Computed values

compound	space group	system	functional	remark	ionization potential [eV]
monoclinic W2MoS6	Cm	2D sheet, 3 layers	rVV10	doubtful	5.44
monoclinic ordered Hf0.5Zr0.5O2	P2_1/m	(010)-oriented surface, 7.1 Å film	GGA-PBEsol	-	5.85
alpha-GeTe	-	(11-20)-oriented surface, 4.2 Å film	GGA-PBE	-	4.41
NaCl-type YbS	-	(001)-oriented surface, 14.1 Å film	r²SCAN	4f levels left out	5.08